| compound | symmetry | functional | result |
|---|---|---|---|
| manganese metastannate (MnSnO3) | R-3c, No. 167 | r2SCAN+U | magnitude of the Mn spin magnetic moment with spin-orbit coupling 4.10 μB |
| cesium gold iodide Cs2AuI4 | P4/mmm, No. 123 | HSE06 | computed bandgap energy 0.90 eV |